{"formula": "WVS2Se2", "sg": "P3m1", "case": "neutral Se(W) center, supercell of 24 atoms", "xc": "DFT (PBE)", "mean density of states in a window of roughly ±0.4 eV centred on EF [states/eV per atom]": 0.437, "spin polarization around the Fermi energy [%]": -15.98, "cell spin magnetic moment [μ_B]": 3.185, "largest atomic spin magnetic moment [μ_B]": 0.981}
{"formula": "Cs2AgYF6", "sg": "Fm-3m", "case": "neutral V(Y) center, supercell of 40 atoms", "xc": "PW91", "remark": "doubtful: the moment doesn't fit the electron count, so bands are partly filled on this k-mesh", "cell spin magnetic moment [μ_B]": 2.734, "largest atomic spin magnetic moment [μ_B]": 0.520}
{"formula": "TiNiSi2", "sg": "Pmn21", "xc": "SevenNet-l3i5 (machine-learned potential)", "V/N [Å³ per atom]": 13.3}
{"formula": "MgZn4O5", "sg": "C2/m", "case": "(100) surface, 8.7 Å film", "xc": "r2SCAN meta-GGA", "average nearest-neighbor distance [Å]": 1.976, "geometric slab thickness excluding atomic radii [Å]": 7.659, "min. internuclear distance [Å]": 1.852}
{"formula": "Fe3PtPd2", "sg": "P4/mmm", "xc": "PET-OMat-S (machine-learned potential)", "G_VRH [GPa]": 79.74, "isotropic Young's modulus in the Voigt–Reuss–Hill (VRH) scheme [GPa]": 204.1, "elastic stiffness c11 [GPa]": 286.1, "elastic stiffness c12 [GPa]": 38.11, "elastic stiffness c13 [GPa]": 124.2, "elastic stiffness c33 [GPa]": 252.8}
{"formula": "ordered Al0.4Ga0.6P(100) surface", "sg": "I-4m2", "case": "5.8 Å thin film", "xc": "DFT (PBE)", "average nearest-neighbor distance [Å]": 2.361, "geometric slab thickness excluding atomic radii [Å]": 4.320, "min. internuclear distance [Å]": 2.332}
{"formula": "TiBrCl", "sg": "P4/nmm", "xc": "DFT (PBE)", "remark": "doubtful", "average electron effective mass [mₑ]": 1.13}
{"formula": "Na2Li4InSb", "sg": "R-3m", "case": "neutral Sb(Li) center (next to 3 In, 6 Li, 4 Na and 1 Sb), vs. pure elements, 32 atoms/cell", "xc": "AM05", "remark": "doubtful: it includes the strain energy of another functional's geometry", "defect formation enthalpy ΔHf [eV]": -0.25}
{"formula": "CeB6", "sg": "Pm-3m", "case": "La substituting for Ce, 1 in 4", "xc": "r²SCAN+rVV10", "remark": "doubtful: it includes the strain energy of another functional's geometry", "substitution energy [eV]": -0.41}
{"formula": "Ga7FeSe8", "sg": "Cm", "case": "dopants far apart", "xc": "optB88-vdW", "remark": "doubtful: the moment doesn't fit the electron count, so bands are partly filled on this k-mesh", "cell spin magnetic moment [μ_B]": 7.556, "largest atomic spin magnetic moment [μ_B]": 3.143}
{"formula": "BaCdPF(100) surface", "sg": "P4/nmm", "case": "10.9 Å thin film", "xc": "PBE+D3(BJ)", "remark": "doubtful: it includes the strain energy of another functional's geometry", "surface energy [J/m2]": 0.87}
{"formula": "Zn2InGa3O8", "sg": "Cm", "xc": "DFT (PBE)", "average electron effective mass [mₑ]": 0.18}
{"formula": "TiGeSi", "sg": "P21/c", "case": "(010) surface, 7.3 Å film", "xc": "DFT (PBE)", "remark": "doubtful: it includes the strain energy of another functional's geometry", "surface energy [J/m2]": 1.77}
{"formula": "SiGe5C6", "sg": "P31m", "xc": "DFT-LDA", "average electron effective mass [mₑ]": 0.33}
{"formula": "ordered Sc0.6Al0.4N(110) surface", "sg": "I4/mmm", "case": "4.3 Å thin film", "xc": "DFT (PBEsol)", "surface energy [J/m2]": 1.22}
{"formula": "In2S2Se(100) surface", "sg": "C2", "case": "19.8 Å thin film", "xc": "rVV10", "remark": "doubtful: it includes the strain energy of another functional's geometry", "surface energy [J/m2]": 0.48}